DFT results

Task: estimate the DFT-PBEsol result for CsScBiH in P3m1.
Answer: lowest Γ-point phonon frequency excluding acoustic modes (imaginary reported as negative) 47.42 cm-1, mean clamped-ion dielectric constant 6.729 and orientationally averaged refractive index in the long-wavelength limit 2.594

Task: estimate the DFT-PBEsol result for K2TaSBr5 in I4mm.
Answer: computed electronic band gap 1.52 eV

Q: What does DD-RSH-CAM give for trigonal CsPdO6Br in P312 (same cell size and shape as CsPdO6I)?
A: The computed electronic band gap is 4.43 eV.

Task: estimate the PET-OMAD-S (machine-learned potential) result for rhombohedral Ga5P2As2Sb in R3m ((10-10) biaxial strain, ε = -0.5%) (remark: without LO-TO splitting).
Answer: highest optical phonon frequency at Γ 355 cm-1